Simulation summary

* bare Ru(0001), reaction HfI4 → HfI3* + I* at a full inhibitor layer of butylphosphonic acid (bound by BuPO3H2 → PC4H10O3* + ½ H2; 5.7 per nm²), less one molecule per cell,, 1.57 nm² cell, gas at 10 Pa: transition-state theory on rev-vdW-DF2//r2SCAN+rVV10 (remark: not checked against measurements; from a constrained structure, not a true saddle; includes a rearrangement of the surface; the inhibitors move aside, over an unknown barrier; the reference layer relaxed to a lower form; the top may be a constrained point on the way into the layer; with estimated vibrations) common logarithm of the forward reaction rate coefficient (per second, from the adsorbed state) at 250 °C -10.6
* tetragonal Ta5Si3, r2SCAN lattice parameters and atomic positions: LAK + Boltzmann transport with a constant mean free path (remark: the same calculation in r2SCAN missed its lab check) apparent carrier concentration from the magnitude of the mean Hall coefficient at 295 K 1.35 ×10²² cm⁻³, Hall mobility per nanometre of carrier mean free path (T = 295 K) 2.70 cm2/V·s
* I in place of one Ti atom 2.8 Å below the Si/Ti-terminated C54-TiSi2(131) surface, axes a < b < c, I relaxes off the site: RPBE on rescaled rev-vdW-DF2 geometries (remark: the same calculation in rev-vdW-DF2 missed its lab check on pure metals; a host atom moved far off its site; metastable, as a structure with a displaced host atom lies over 1 eV lower) E_sub (I from HI(g) − ½H2(g), Ti to Ti(s)) 6.21 eV
* the gas-phase reaction RuF2 → RuF + F: PBE0-D3(BJ) (remark: spin-orbit coupling is treated only roughly) reactant Ru-F distance to the leaving group 1.870 angstrom, total Wiberg-Mayer bond order to the dissociating ligand 0.67, reciprocal of the compliance constant of the bond that breaks 394 N/m, QTAIM charge of the leaving ligand in the reactant -0.66 e, ΔE_elec for dissociation into unrelaxed fragments 521 kJ/mol
* melt-quenched amorphous InGaZnO4 (quench rate 3 K/ps), Zn atom (bonded to 4 O; 2.95 Å from the defect) at interstitial H (charge -1; as a hydroxyl; nearest metals In at 2.3 Å, Ga at 2.5 Å, In at 2.5 Å, Ga at 2.8 Å and Zn at 3.0 Å): DFT (r2SCAN) (remark: such values missed their lab check; a learned potential made the glass; metals trap two of the electrons, and in HSE06 such forms are almost never as stable as charge +1) ⁶⁷Zn NMR quadrupolar coupling parameter C_Q 23.8 MHz, EFG asymmetry parameter η 0.18
* gaseous RhF2⁺, triplet, cation of: rhodium difluoride: B2GP-PLYP-D3(BJ)//ωB97X-D3(BJ) (remark: the singlet is spin-contaminated, so the true gap is probably about twice this) singlet–triplet splitting ΔE_ST (singlet minus triplet, no ZPE) 0.42 eV
* H2O on GaAs(110) with every top Ga capped by one OH and every top As capped by one H, coverage 0.74 per nm², reacted: split into OH2 (with H from the surface, unbound) and H (on O), 1 O-H bond opened: HSE06-D3//r2SCAN+rVV10 (remark: not checked against measurements; the surface is metastable, as it has a lower form; other products may be lower) E_ads for reactive adsorption from the gas phase (negative if exothermic) -1.10 eV
* O-covered TiN(111) (1 ML O in the sites the next N layer would occupy), 1/3 of the O carrying H, ethanol adsorbed, A = 0.93 nm², P = 10 Pa: transition-state theory on r2SCAN+rVV10 (remark: not checked against measurements) lg θ_eq for molecular adsorption at 250 °C, with no reactions considered -5.5
* β-Ga2O3:Zr (C2/m, [Zr] = 6.3×10²⁰ cm⁻³, on 1.67% of Ga sites), neutral dopant in a periodic supercell, site coordinated by 6 O, undoped r2SCAN lattice parameters, without SOC: TASK on r2SCAN geometries (remark: the same calculation in HSE06 missed its lab check) calculated shift in band-gap energy when the undoped host is given as many electrons, balanced by a uniform positive background charge -0.024 eV, optical band gap widening (undoped host, same electron concentration, jellium background) 0.761 eV, m*_e,opt of the undoped host at matched carrier density with jellium compensation 0.405 m_e, unscreened ω_p of the jellium-compensated pristine host at equal electron concentration 1.47 eV
* gas-phase reaction e + SnH2Cl → SnH2 + Cl⁺ + 2e: PBE0-D3(BJ)//ωB97X-D3(BJ) (remark: not checked against measurements) minimum energy thermochemically required for the reaction at 0 K 15.90 eV
* neutral P atom interacting with a neutral Ag atom in vacuum, lowest-energy state found, separate α and β spatial orbitals: scalar-relativistic r2SCAN N↑ − N↓ at 0.25 Å separation 2, N↑ − N↓ at 0.3 Å separation 2, N↑ − N↓ at 0.35 Å separation 0.00, N↑ − N↓ at 0.4 Å separation 0.00, N↑ − N↓ at 0.45 Å separation 0.00, N↑ − N↓ at 0.5 Å separation 0.00
* m-phase HfO2(010) film between TiN(001) contacts with 7.5 added oxygen atoms per square nanometer, O atom (bonded to 3 Hf at 2.07 to 2.23 Å and 1 La at 2.30 Å; bonded to the added La; 4.8 Å into the monoclinic HfO2(010) from the electrode's outer plane) at La on Hf's site (3.0 Å into the monoclinic HfO2(010) from the electrode's outer plane) in a stack: r2SCAN ΔSCF (remark: atoms' shifts narrowly missed their lab check; one small model of the interface; includes a wider rearrangement of the stack; the shift's zero is unsure by a few tenths of an eV) O 1s binding energy shift referenced to the average in defect-free monoclinic HfO2(010) at 3–5.5 Å from the metal -0.41 eV
* Si3H8 adsorbed on Si-terminated IrSi(011) (axes b < a < c): rev-vdW-DF2 (remark: some starts fell apart, so it may be short-lived) d_min(H–Ir), adsorbate H to surface Ir 1.98 angstrom, maximum Si–H bond distance in the adsorbate 1.54 angstrom, internal Si-Si bond length of the adsorbate 2.35 angstrom
* amorphous InGaZnO_x (In/Ga/Zn molar ratio 4/2/3), O atom (bonded to 2 In, 1 Ga and 1 Zn; 3.17 Å from the defect) at an O vacancy (charge 0; the missing O was bonded to 1 In, 1 Ga and 2 Zn; nearest metals Ga at 1.7 Å, Zn at 1.9 Å, Zn at 2.0 Å, In at 2.9 Å and Ga at 3.2 Å): HSE06 on r2SCAN geometries (remark: such values missed their lab check; a learned potential made the glass) C_Q(¹⁷O) -4.33 MHz
* an O vacancy in amorphous In-Ga-Zn oxide (In:Ga:Zn = 2:1:2), 161-atom sample no. 5, Fermi level at the conduction band minimum, against ½O2: DFT (r2SCAN) (remark: a learned potential made the glass; not checked against measurements; corrected for the glass's own relaxation) ΔE_f of the most stable configuration among the sites, q = +2 1.38 eV
* additional F atom in a-Ta36Si14N50, in one cell, at the highest saddle of the easiest endless path, with nearby atoms Si 2.05, Ta 2.23, Ta 2.23, N 2.27, Ta 2.57 Å away, without zero-point energy: PBEsol on rescaled r2SCAN geometries (remark: not checked against measurements; a cell of the glass isn't fully settled; for H in metallic glasses such barriers are mostly above the measured ones; a learned potential made the glass) activation energy Q_p for permeation from gaseous F2 on a per-atom basis -1.35 eV, activation energy for diffusion 2.20 eV